Computed values

monoclinic K4AuCuAs2 in C2/m, neutral point defect v_Cu, 32 atoms per supercell, pure elements as reference
functional: rev-vdW-DF2
remark: doubtful: it includes the strain energy of another functional's geometry
defect formation energy: 0.81 eV

rhombohedral Zr4O in R-3, neutral point defect v_O (site 2 of 2), 30-atom supercell, Zr-rich conditions
functional: PBEsol
defect formation energy: 0.05 eV

cubic Cs2LiYI6 in Fm-3m, neutral point defect v_Cs, 40 atoms per supercell, pure elements as reference
functional: MACE-MPA-0 (machine-learned potential)
defect formation energy: 3.10 eV

B2 BeTi, neutral point defect v_Ti, 64-atom supercell, Be-rich conditions
functional: r2SCAN+D3(BJ)-ATM
remark: doubtful
defect formation energy: 2.63 eV